crystal & space group & system & method & remark & result \\
\hline
Al3NiCo2 & P3m1, trigonal & V_Al× (next to 6 Al, 3 Co and 3 Ni), simulation box of 54 atoms & DFT (r2SCAN) & - & mean radial displacement of the defect's first coordination shell (positive outward) -0.024 Å; displacement d_max of the most displaced host atom 0.066 Å \\
TiS2I2 & C2/m & neutral Ti-on-I antisite, 30-atom cell & r2SCAN+D3(BJ) & - & mean radial displacement of the defect's first coordination shell (positive outward) 0.322 Å; displacement d_max of the most displaced host atom 2.438 Å \\
CuRuW2Nb4 & R-3m, rhombohedral & V_Nb× (next to 3 Cu, 1 Ru and 4 W), simulation box of 32 atoms & DFT (r2SCAN) & - & mean radial displacement of the defect's first coordination shell (positive outward) -0.042 Å; displacement d_max of the most displaced host atom 0.100 Å \\
iron germanium telluride & P63/mmc, hexagonal & V_Fe× (10-fold site), simulation box of 36 atoms & rVV10 & - & mean radial displacement of the defect's first coordination shell (positive outward) -0.006 Å; displacement d_max of the most displaced host atom 0.115 Å \\
SrHfIr2Al & I-4m2 & neutral Hf vacancy, 25-atom cell & DFT (r2SCAN) & - & mean radial displacement of the defect's first coordination shell (positive outward) 0.007 Å; displacement d_max of the most displaced host atom 0.132 Å \\
Zn5Cd3Se8 & Pmm2, orthorhombic & Zn_Cd× (site 2 of 3), simulation box of 32 atoms & DFT (r2SCAN) & - & mean radial displacement of the defect's first coordination shell (positive outward) -0.165 Å; displacement d_max of the most displaced host atom 0.175 Å \\
Sn2Zn2Ba3 & C2/m, monoclinic & V_Sn×, simulation box of 28 atoms & DFT (r2SCAN) & - & mean radial displacement of the defect's first coordination shell (positive outward) 0.029 Å; displacement d_max of the most displaced host atom 0.154 Å \\
Ru2LaSb2 & P4/nmm, tetragonal & V_Ru× (5-fold site), simulation box of 30 atoms & DFT (r2SCAN) & - & mean radial displacement of the defect's first coordination shell (positive outward) -0.007 Å; displacement d_max of the most displaced host atom 0.057 Å \\
Ga5Al2P4Sb3 & Cm & neutral P vacancy (site 4 of 4), 42-atom cell & DFT (r2SCAN) & - & mean radial displacement of the defect's first coordination shell (positive outward) -0.441 Å; displacement d_max of the most displaced host atom 1.506 Å \\
Mg2Zn3Al & R-3m & neutral Al-on-Zn antisite, 24-atom cell & DFT (r2SCAN) & - & mean radial displacement of the defect's first coordination shell (positive outward) 0.022 Å; displacement d_max of the most displaced host atom 0.035 Å \\
InPd2 & C2/m, monoclinic & V_Pd× (next to 5 In and 7 Pd), simulation box of 36 atoms & DFT (r2SCAN) & - & mean radial displacement of the defect's first coordination shell (positive outward) -0.046 Å; displacement d_max of the most displaced host atom 0.183 Å \\
Al2GaN2As & P1, triclinic & V_N× (next to 3 Al and 1 Ga), simulation box of 24 atoms & DFT (r2SCAN) & - & mean radial displacement of the defect's first coordination shell (positive outward) 0.158 Å; displacement d_max of the most displaced host atom 0.435 Å \\
Zn4STe3 & R3m & neutral Zn-on-Te antisite (site 3 of 3), 32-atom cell & DFT (r2SCAN) & - & mean radial displacement of the defect's first coordination shell (positive outward) -0.060 Å; displacement d_max of the most displaced host atom 0.082 Å \\
MgSc2Ru4Al & P4/mmm & neutral Ru vacancy, 32-atom cell & DFT (r2SCAN) & - & mean radial displacement of the defect's first coordination shell (positive outward) 0.014 Å; displacement d_max of the most displaced host atom 0.096 Å \\
Fe4LuB & P6/mmm, hexagonal & V_Lu× (20-fold site), simulation box of 36 atoms & DFT (r2SCAN) & - & mean radial displacement of the defect's first coordination shell (positive outward) -0.021 Å; displacement d_max of the most displaced host atom 0.113 Å \\
Hf4GeC2Bi & P-6m2, hexagonal & V_C×, simulation box of 32 atoms & DFT (r2SCAN) & - & mean radial displacement of the defect's first coordination shell (positive outward) 0.042 Å; displacement d_max of the most displaced host atom 0.059 Å \\
Sc2In3GaN6 & P3m1 & neutral Ga-on-In antisite (site 1 of 3), 36-atom cell & hybrid DFT (HSE06) & - & mean radial displacement of the defect's first coordination shell (positive outward) -0.108 Å; displacement d_max of the most displaced host atom 0.128 Å \\
Sn2In3Au4Sb & P3m1, trigonal & V_In× (site 1 of 3), simulation box of 30 atoms & DFT (r2SCAN) & - & mean radial displacement of the defect's first coordination shell (positive outward) -0.029 Å; displacement d_max of the most displaced host atom 0.151 Å \\
RhCo3Al4 & P4/mmm & neutral Co vacancy (site 1 of 2), 32-atom cell & DFT (r2SCAN) & - & mean radial displacement of the defect's first coordination shell (positive outward) -0.032 Å; displacement d_max of the most displaced host atom 0.034 Å \\
VTi2O6 & P42/mnm, tetragonal & v_V×, simulation box of 36 atoms & DFT-PBEsol & - & mean radial displacement of the defect's first coordination shell (positive outward) 0.170 Å; displacement d_max of the most displaced host atom 0.227 Å \\
Ga12ZrSc3 & P4/mmm, tetragonal & V_Sc× (site 1 of 2), simulation box of 32 atoms & DFT (r2SCAN) & - & mean radial displacement of the defect's first coordination shell (positive outward) -0.079 Å; displacement d_max of the most displaced host atom 0.121 Å \\
C3Se2Cl4 & P21/m, monoclinic & V_Cl× (site 3 of 3), simulation box of 36 atoms & r2SCAN+D3(BJ) & - & mean radial displacement of the defect's first coordination shell (positive outward) 0.024 Å; displacement d_max of the most displaced host atom 0.538 Å \\
Zr2S & P63/mmc, hexagonal & V_S×, simulation box of 24 atoms & DFT (r2SCAN) & - & mean radial displacement of the defect's first coordination shell (positive outward) -0.064 Å; displacement d_max of the most displaced host atom 0.065 Å \\
Sn2GeSiO8 & Imm2, orthorhombic & V_O× (site 1 of 4), simulation box of 36 atoms & hybrid DFT (HSE06) & - & mean radial displacement of the defect's first coordination shell (positive outward) -0.026 Å; displacement d_max of the most displaced host atom 0.254 Å \\
Rh4YSr2Sb3 & P-4m2, tetragonal & V_Sb× (5-fold site), simulation box of 30 atoms & DFT (r2SCAN) & - & mean radial displacement of the defect's first coordination shell (positive outward) 0.088 Å; displacement d_max of the most displaced host atom 0.218 Å \\
GeSiC & P-3m1 & neutral C vacancy, 24-atom cell & DFT (r2SCAN) & doubtful: the result may have an error that comes from the set-up or the analysis & mean radial displacement of the defect's first coordination shell (positive outward) 0.168 Å \\
FeCaO2Cl & C2/m, monoclinic & Ca_Fe×, simulation box of 30 atoms & DFT (r2SCAN) & not the ground state & mean radial displacement of the defect's first coordination shell (positive outward) 0.196 Å; displacement d_max of the most displaced host atom 0.459 Å \\
ZrCu3 & C2/m & neutral Cu vacancy (site 2 of 3), 36-atom cell & DFT (r2SCAN) & - & mean radial displacement of the defect's first coordination shell (positive outward) -0.087 Å; displacement d_max of the most displaced host atom 0.213 Å \\
WSeTe & Pmmn, orthorhombic & V_Se×, simulation box of 24 atoms & r2SCAN+rVV10 & - & mean radial displacement of the defect's first coordination shell (positive outward) -0.099 Å; displacement d_max of the most displaced host atom 0.146 Å \\
MnAgLi2Cl6 & P1, triclinic & V_Cl× (site 3 of 6), simulation box of 30 atoms & DFT (r2SCAN) & - & mean radial displacement of the defect's first coordination shell (positive outward) 0.355 Å; displacement d_max of the most displaced host atom 0.639 Å \\
Ga2Zn2Pt2Sc & R-3m, rhombohedral & Ga_Pt×, simulation box of 28 atoms & DFT (r2SCAN) & - & mean radial displacement of the defect's first coordination shell (positive outward) 0.054 Å; displacement d_max of the most displaced host atom 0.364 Å \\
TiZr2HfN4 & I-4m2, tetragonal & Zr_Ti×, simulation box of 32 atoms & DFT (r2SCAN) & - & mean radial displacement of the defect's first coordination shell (positive outward) 0.049 Å; displacement d_max of the most displaced host atom 0.053 Å \\